First-principles data

bimolecular gas-phase exchange TaH3Br2 + SiH4 → TaH4Br + SiH3Br | PW6B95-D3(BJ)//ωB97X-D3(BJ) (remark: not checked against measurements; the saddle lies below the separated products) | Δ‡H at 298 K (singlet PES, referenced to separated reactants): 53.9 kJ mol⁻¹
amorphous CaMgSi2O6, one triplet O2 molecule, at one cell's lowest site, centred 2.45 Å from the nearest atom of the undisturbed glass, closest contact O to O 2.63 Å | rev-vdW-DF2 on r²SCAN+rVV10 geometries (remark: not checked against measurements; a learned potential made the glass; the search can miss sites where the gas takes an electron or reacts) | gas insertion energy E_ins (w.r.t. the free gas, negative for binding): 0.05 eV
cubic diamond (C), substitutional Na, total magnetization (μB): 2 for q = -1, 1 for q = -2 | DD-r²SCAN (remark: the spin is unsure) | configuration coordinate displacement ΔQ for the -1/-2 transition: 0.94 amu^½ Å | largest atomic displacement between the -1 and -2 charge states: 0.16 Å
amorphous GaZnO_x (Ga/Zn = 1/1), O atom (bonded to 3 Ga; 3.11 Å from the defect) at an O vacancy holding two H (charge 0; as two H on metals; the missing O was bonded to 2 Ga and 1 Zn; nearest metals Ga at 1.8 Å, Ga at 1.9 Å, Zn at 2.4 Å, Zn at 2.6 Å and Ga at 3.4 Å) | DFT-r2SCAN (remark: not checked against measurements; a learned potential made the glass; includes a lasting rearrangement of the glass; with the core hole its sign may differ) | O 1s BE shift (initial state only) vs. mean O BE of the defect-free film: 0.28 eV | initial-state chemical shift of the O 1s XPS binding energy from the same atom's defect-free value: 0.01 eV
PtAl2 in Fm-3m, free-standing 1.15 nm diameter [100] nanowire, 36 atoms per repeat, as Al24Pt12, 300 K, current along the wire | PBEsol on rescaled r²SCAN geometries (remark: not checked against measurements; partly reconstructed from the ideal cut) | ballistic conductance at E − E_F = -0.2 eV: 5.54 G₀ | ballistic conductance at E − E_F = -0.1 eV: 5.37 G₀ | ballistic conductance at E − E_F = +0.1 eV: 5.36 G₀ | ballistic conductance at E − E_F = +0.2 eV: 5.96 G₀
reaction Ni(acac)2* → Ni(acac)* + acac* on Ni/Si-terminated NiSi(111) precovered with 5.2 Cl per nm², 1.54 nm² cell, acac: acetylacetonate | RPBE//rev-vdW-DF2 (remark: the layer rearranges into a higher form than its reference, and a lower one may exist; the search may have missed a lower arrangement of the layer; a lower path may have been missed; the saddle is mainly another motion than the bond's breaking; DFT didn't follow the whole path; the reactant is unbound in this method, so this means little) | activation energy from the adsorbed reactant: 0.34 eV
dissociative electron attachment to SiF3N(SiMe3)2 in the gas phase yielding the SiF3⁻ anion and the neutral •N(SiMe3)2 radical, hmds: bis(trimethylsilyl)amido | r²SCAN-D4//ωB97X-D3(BJ) (remark: not checked against measurements) | thermochemical threshold at 0 K: 2.87 eV
atomic H coadsorbed with a pre-existing CO adlayer (3.0 nm⁻²) on Si-terminated Mo3Si(110), surface cell area 1.35 nm² | optB88-vdW//rev-vdW-DF2 (remark: the same calculation in rev-vdW-DF2 missed its lab check on clean surfaces) | energy of formation from H2(g): -0.05 eV | change in adsorbate binding energy from the clean surface (positive = weakened, negative = strengthened): -0.02 eV
zinc-blende ZnSe in F-43m, No. 216, vacancy–In defect pair (v_Se–In_Zn), lowest-energy structure taken separately for each charge | DD-r²SCAN (remark: not checked against measurements) | ΔV_rel (q = +1, E_F = E_V): 5.9 Å3 | relaxation volume ΔV_rel of the +1 charge state, Fermi energy at the conduction band edge: 17.1 Å3 | ∂E^f/∂ε_biax, (001) plane, tensile ε > 0, q = +1, E_F = VBM: -20 meV/% | strain sensitivity of the defect formation energy under [110] uniaxial tensile stress, signed minimum over orientations (q = +1, Fermi level at VBM): -19 meV/% | formation energy change per unit tensile strain under [110] uniaxial stress, highest value over orientations, q = +1, E_F at the valence band maximum: -2 meV/%
adsorbate-free Co(0001), surface Co atom (bonded to 9 Co, and to 2 C of the adsorbate; 0.3 Å above the adsorbate-free surface's top heavy atom) beside intact adsorbed CoCp(CO)2, 1.19 nm⁻² coverage | PBEsol ΔSCF on r²SCAN+rVV10 geometries (remark: its lab check passed, but had no case like this; about the mean of a spin-split line) | Co 2p3/2 binding energy shift relative to the substrate peak: -0.15 eV
Co(CH2CHCH2)(CO)2 on the mixed cobalt/silicon-terminated CoSi2 (110) surface | RPBE//rev-vdW-DF2 (remark: the same calculation in rev-vdW-DF2 missed its lab check) | ΔE_f [Co(s), CH4(g), H2O(g), H2(g) reference]: 6.50 eV
SiI3N(CH3)2 adsorbed on Si-terminated HfSi(210) (axes b < c < a) | detailed balance with unit sticking on r²SCAN+rVV10//rev-vdW-DF2 (remark: the same calculation in rev-vdW-DF2 missed its lab check on binding energies; an adsorbate has partly split; some starts fell apart, so it may be short-lived) | log₁₀ of the desorption rate coefficient in s⁻¹ at 200 °C: -8.0 | log₁₀ of the desorption rate coefficient in s⁻¹ at 300 °C: -3.6 | log₁₀ of the desorption rate coefficient in s⁻¹ at 400 °C: -0.5
α-GaN, Be–Sc defect pair (Be_i–Sc_Ga), charge +2, Cs symmetry, local vibrational mode: the 5th highest of 7, in a phonon gap | DFT-r2SCAN | kinetic energy distribution (KED) fraction for one gallium atom 2.29 Å from the defect's beryllium: 0.04 | angle between the c axis and the displacement of the defect Be atom: 35 degrees
MgZnO2 in Pmc21, Cu on Mg's site, an ordered alloy | DD-RSH-CAM (remark: this method missed its lab check on levels) | PL FWHM (300 K, electron capture, initial charge +1): 0.74 eV
triclinic Ge4SeS3 in P-1, No. 2, As-for-S substitution, ordered alloy, 3-fold Ge-coordinated 2i site, mean neighbor distance 2.44 Å, growth limit where the defect forms most readily, μ − μ(element) = -0.16 eV for As and -0.6 eV for S | r²SCAN+rVV10 with HSE06 band edges (remark: the defect may not keep this charge in a larger cell; not checked against measurements) | formation energy (charge +3, Fermi level at VBM): 1.67 eV | formation energy (charge +2, Fermi level at VBM): 1.35 eV
unsupported 6-cation-layer slab model of the rutile (P42/mnm) SnO2 (110) surface, 2×1 cell, bare, 2 Ga on Sn sites and 1 O vacancy per 43 Å² cell, dopants in the middle layers | one-shot HSE06 on r²SCAN+rVV10 orbitals and geometries (remark: not checked against measurements; the k-mesh can miss a band edge) | IE (higher-E_vac face): 8.64 eV | IP (surface with the lower vacuum level): 8.58 eV | electron affinity E_ea of the termination with the higher vacuum energy: 6.34 eV | electron affinity relative to the lower of the film's two vacuum levels: 6.28 eV | calculated bandgap energy (counting any surface states): 2.3 eV